compound & symmetry & case & functional & result \\
\hline
Ag₂MgSiTe₄ & No. 82 & - & DD-RSH-CAM with spin-orbit coupling & theoretical Eg^dir − Eg (DD-RSH-CAM) 0.00 eV \\
Na2ZnSi2O6 & C2/c & (010) surface & r2SCAN & surface formation energy 0.84 J m-2 \\
CdSbP & No. 5 & temperature: 600, bands: hse06, carriers: electrons, doping: 19 & phonons at Γ and the response to a field (r2SCAN+rVV10) & AMSET input static dielectric constant ε0 21.4; effective POP energy 14 meV \\
HfRuGa & No. 189 & - & r2SCAN & atomic volume 16.5 A^3/atom \\
LiTi₂N & No. 194 & - & r2SCAN & atomic volume 14.5 A^3/atom \\
AgHg2GaSe2S2 & Cm & - & r2SCAN+rVV10 & bulk modulus B 49 GPa \\
MgInGaTe₄ & No. 82 & - & r2SCAN+rVV10 & magnetic moment 0.00 Bohr magnetons per atom \\
ZrNb₂C₂ & No. 71 & (010) surface plane & r2SCAN & vacuum work function 3.68 eV \\
NaAuGe₃ & No. 107 & - & r2SCAN & ΔEf -0.08 eV atom⁻¹ \\
Ga₅P₃Te₃ & No. 25 & - & r2SCAN & atomic volume 24.9 A^3/atom \\
SrZn₂N₂ & No. 164 & temperature: 300, grain: 1 & Boltzmann equation in PET-MAD, on a structure that the potential relaxed and DFT didn't & Tr(κL)/3 at 300 K (BTE, ML interatomic potential) 8.78 W/mK; phonon thermal conductivity in the direction of highest conductivity at 300 K from Boltzmann transport calculations with an ML potential 9.17 W/mK; lattice thermal conductivity along the least conductive direction at 300 K (BTE, machine-learned potential) 8.59 W/mK; highest-to-lowest directional ratio of lattice thermal conductivity κl at 300 K obtained by solving the BTE with a machine learning potential (MLP) 1.07; MLIP-BTE average κ_lat at 300 K with no isotope scattering 9.03 W/mK; mean relative phonon linewidth at 300 K (BTE, machine-learning potential) 2.98 % \\
thortveitite (Sc₂Si₂O₇) & No. 12 & - & HSE06 & theoretical energy band gap 6.42 eV \\